Within rev-vdW-DF2, adsorbed SiIOCH3 on the silicon-terminated (210) surface of HfSi (indexed with b < c < a) is found to have a closest O(ads)–Hf(surf) contact of 2.27 Å, a closest Si(ads)–Hf(surf) contact of 2.58 Å, a closest I(ads)–Hf(surf) contact of 3.00 Å, a C-H bond length of the adsorbed species of 1.10 Å, a C-O bond length of the adsorbed species of 1.44 Å and an O-Si bond length of the adsorbed species of 1.75 Å.